First-principles data

With PBEsol+DMFT, we obtain for Ti3MnPd4 [P4/mmm, #123] ((001) plane strained biaxially by -2.4%) a largest long-lived d-shell local moment in the paramagnetic state of 0.199 μ_B, a maximum instantaneous local moment of a d shell of 1.866 μ_B and a mass enhancement m*/m of 1.172.
Calculations on Sr4Ca2SnGeTe8 [C2/m, #12] with DFT-r2SCAN (remark: doubtful) yield an orientationally averaged effective hole mass (harmonic average) of 1.484 m_e.